CdSnSi<sub>2</sub>O<sub>7</sub> (No. 5) | M08-SO | calculated band gap: 7.75 eV
Pb<sub>5</sub>HgSSe<sub>5</sub> (No. 146) | PBEsol | electron effective mass: 0.46 electron masses
Sc8Si (I4/mmm) | PBEsol | lowest optical phonon at the zone centre (negative if imaginary): 125.1 cm⁻¹
Co<sub>4</sub>Pd<sub>5</sub>Ni (No. 10) | EAM (force field) (remark: without LO-TO splitting) | highest zone-center phonon: 258 cm⁻¹
WPt3 (R-3m) | r2SCAN | density of states within about 0.2 eV of the Fermi level: 0.726 states/eV per atom | shear modulus (Hill average): 72.30 GPa | Young's modulus (Hill average): 199.6 GPa | elastic constant C11: 395.8 GPa | elastic constant C12: 283.2 GPa | elastic constant C13: 169.6 GPa
NbW<sub>3</sub>Se<sub>5</sub>Te<sub>3</sub> (No. 156), +3% uniaxial strain along [0001], other dimensions held | LDA | calculated band gap: 0.00 eV
SrCuMnGe<sub>2</sub> (No. 119), +3% uniaxial strain along [001] | PBEsol | volume: 18.7 Å³ per atom
CaPdSi (No. 14) | r2SCAN | elastic Debye temperature: 328.7 K
Rh<sub>2</sub>I<sub>5</sub>Br (No. 8) | optPBE-vdW | formation energy: -0.63 eV per atom
WNiCoCu (F-43m) | PBEsol | density: 12.82 g/cm³ | mean distance to the nearest neighbour: 2.485 Å | lattice constant a: 5.740 Å | mean distance from the Ni site to its 8 nearest neighbours: 2.485 Å
SrCa<sub>2</sub>Te<sub>3</sub> (No. 12), Immm order | optPBE-vdW | volume: 34.6 Å³ per atom
K<sub>5</sub>AgO<sub>2</sub>Te (No. 123) | HSE06 | calculated band gap: 2.67 eV